Computed values

We ran HSE06 ΔSCF on r2SCAN geometries on an In atom (with a share of the trapped electrons; neighbours O at 2.06, 2.14 and 2.17 Å; nearest metal In at 2.84 Å; 1.57 Å from the defect) at an O vacancy holding one H (charge -1; as H on metal; the missing O was bonded to 2 In and 1 Zn; nearest metals In at 1.6 Å, In at 1.8 Å, Zn at 2.2 Å, Zn at 2.6 Å and In at 3.4 Å) in reduced-density amorphous InGaZnO4 (ρ = 5.24 g cm⁻³) (remark: not checked against measurements; a learned potential made the glass; metals trap two of the electrons, and in HSE06 such forms are almost never as stable as charge +1; without the cell's charged background, about 0.2 eV higher per unit of positive charge) and found that its ΔBE(In 3d) relative to the In mean in the defect-free film is -0.50 eV.